Calculated properties

## CuInO2 [P3m1], (11-20) surface, 3.4 Å film
revPBE results
ionization potential: 4.9 eV

## BiSbTe3 [P21/m], sheet, 1 layer
HSE06@PBE results
calculated band gap: 1.3 eV

## AlN, (11-20) surface, 9.3 Å film
LAK results
electron affinity: 2.6 eV
experimental value: AlN (P63mc): electron affinity = 1.9 eV

## Ta3NbO10 [Amm2], neutral vacancy on the tantalum sublattice (site 1 of 3), 28-atom cell
HSEsol results
calculated gap between filled and empty levels: 0.539 eV
net spin moment of the cell: 5 μB
largest spin moment on one atom: 1.079 μB

## Ti3Ta3Al2C4 [P-3m1], molybdenum incorporated on the tantalum sublattice (6-fold site), 1 in 12
RPBE results
density of states within about 0.4 eV of the Fermi level: 0.303 states/eV per atom

## Ni [Fm-3m], Cu substituting for Ni, 1 in 27
PBEsol results
remark: doubtful
net spin moment of the cell: 16.23 μB

## ilmenite-type LiNbO3 [R-3], neutral interstitial niobium, 40-atom cell
PBEsol results
net spin moment of the cell: 1.001 μB
largest spin moment on one atom: 0.218 μB

## W2SSe3 [P3m1], phosphorus incorporated on the sulfur sublattice, 1 in 4
PBE+D3(BJ) results
lattice constant a: 3.256 Å
lattice constant c: 12.44 Å
mean distance from the doped site to its 3 nearest neighbours: 2.421 Å
change in volume per atom: -0.679 %

## HfSeS [P3m1], two-dimensional crystal, 4 layers
HSE06@PBE results
calculated band gap: 1.4 eV

## Na4SnS4 [P-42_1c], (001) surface, 10.4 Å film
PBEsol results
calculated band gap: 2.1 eV
experimental value: bulk Na4SnS4 (tetragonal, second modification): band gap = 3.25 eV

## ZrTiSi2 [Pmn2_1], (100) surface, 7.4 Å film
SevenNet-l3i5 (machine-learned potential) results
surface energy: 1.8 J/m²

## Cr2IBr5, two-dimensional crystal
vdW-DF2 results
remark: doubtful: it includes the strain energy of another functional's geometry
energy of mixing from CrI3 and CrBr3 as such sheets: 3.581 meV/atom